[MACE-MPA-0 (machine-learned potential)] hexagonal LiO, -0.75% [1-100] uniaxial strain: strain energy per atom = 0.213 meV per atom, uniaxial normal stress (compression negative) = -1.051 GPa
[r²SCAN] Sc2AsTe (space group No. 166), +3% [11-20] uniaxial strain, lateral dimensions fixed: electronic density of states near the Fermi level (within about 0.2 eV) = 0.498 states/eV per atom, average vF = 4.383 10⁵ m/s, strain energy per atom = 8.921 meV per atom, uniaxial normal stress (compression negative) = 3.971 GPa
[GGA-PBEsol] Fe3NiSi4 (space group R3), at 7.5 GPa: length of lattice vector a = 6.165 Å, unit cell dimension c = 7.636 Å, ρ = 6.711 g/cm^3, avg. NN distance rNN = 2.261 Å, smallest first-neighbour distance of iron = 2.249 Å, longest Fe–neighbour distance in the first coordination sphere = 2.712 Å
[HSE] Lu2BiO2 (space group I4/mmm), at 4 GPa: electronic density of states near the Fermi level (within about 0.2 eV) = 0.085 states/eV per atom
[GGA-PBEsol] BeHg3S4 (space group No. 215): theoretical energy band gap = 0.39 eV
[optB88-vdW] Ba2Os3O8 (space group C2/m): electronic density of states near the Fermi level (within about 0.4 eV) = 0.598 states/eV per atom
[GGA-PBEsol] Ta5CuAl4 (space group No. 123): formation enthalpy = -0.16 eV atom⁻¹
[r²SCAN] double perovskite La2FeCoO6 (space group No. 148): volume per atom = 11.5 Å3/atom